DFT results

DFT (LDA) run on orthorhombic TaRe (Cmmm), Nb_Ta, sublattice concentration 1/16 finished: energy of substitution = 0.08 eV
BLYP run on cubic perovskite KMgF₃, Ag_K, sublattice concentration 1/7 (remark: doubtful: it includes the strain energy of another functional's geometry) finished: energy of substitution = 3.95 eV
DFT-PBEsol run on beta-SrSi2 (I41/amd), La substituting for Sr, 1 in 10 finished: energy of substitution = -0.97 eV
PET-OMat-S (machine-learned potential) run on HfNbC2 (Pmmm), Y substituting for Hf, under +0.8% of biaxial strain in the (100) plane ({110} on the underlying cubic axes), 1 in 8 finished: energy of substitution = 1.67 eV
DFT (LDA) run on monoclinic Sn₂Si₃Ge₅ (Cm), B_Si (site 2 of 3), sublattice concentration 1/9 (remark: doubtful) finished: energy of substitution = 0.98 eV
DFT-r2SCAN run on rocksalt ZrN, Hf_Zr, sublattice concentration 1/16 finished: energy of substitution = 0.07 eV
DFT-r2SCAN run on PtO (P42/mmc), Au substituting for Pt, 1 in 16 (remark: doubtful) finished: energy of substitution = 0.73 eV
DFT-PBEsol run on rhombohedral Co₈GeSi₇ (R3), Pt_Co (site 4 of 4), sublattice concentration 1/16 finished: energy of substitution = 0.59 eV
DFT-r2SCAN run on rhombohedral WSiC₂ (R3m), N_C (4-fold site), sublattice concentration 1/14 finished: energy of substitution = -1.71 eV
DFT-PBE run on rhombohedral LiGaS₂ (R3m), Hg_Li, sublattice concentration 1/7 (remark: doubtful) finished: energy of substitution = 2.38 eV
DFT-PBEsol run on monoclinic Ga₄AlN₃P₂ (Cm), C_N (next to 3 Al and 1 Ga), sublattice concentration 1/9 finished: energy of substitution = 1.98 eV
DFT-PBEsol run on trigonal Si₂CGe (P3m1), Sn_Ge, sublattice concentration 1/9 finished: energy of substitution = 1.25 eV